Computed values

formula; case; method; remark; result
Ga-Zn-O in the amorphous phase (Ga:Zn at. ratio 2:1); "Ga atom (bonded to 4 O; 3.86 Å from the defect) at an O vacancy with two H 3.4 and 5.8 Å away (charge +2; as one H on metal and a hydroxyl; the missing O was bonded to 2 Ga and 1 Zn; the metals nearest to the vacant site are Ga at 1.7 Å, Ga at 2.0 Å, Zn at 2.2 Å, Ga at 3.3 Å and Zn at 3.4 Å)"; LAK on r2SCAN geometries; "such values missed their lab check; a learned potential made the glass; includes a lasting rearrangement of the glass"; ⁷¹Ga quadrupolar coupling constant C_Q 22.1 MHz
a-In–Ga–Zn–O with cation ratio In:Ga:Zn = 2:1:2; "Ga atom (neighbours O at 1.82, 1.82, 1.90 and 1.95 Å; nearest metal Ga at 2.79 Å; 1.64 Å from the defect) at an O vacancy (charge +2; the missing O was bonded to 2 In, 1 Ga and 1 Zn; nearest metals Ga at 1.6 Å, Zn at 1.9 Å, In at 2.5 Å, In at 2.7 Å and In at 3.3 Å)"; LAK on r2SCAN geometries; "such values missed their lab check; a learned potential made the glass; includes a lasting rearrangement of the glass"; "⁷¹Ga quadrupolar coupling constant C_Q -19.7 MHz; EFG asymmetry parameter η 0.77"